Simulation summary

| Crystal | Case | Theory | Largest angle subtended at Y by Cl and N [degrees] |
|---|---|---|---|
| gaseous YCl3(py) | name: trichloro(pyridine)yttrium | ωB97X-D3(BJ) | 100 |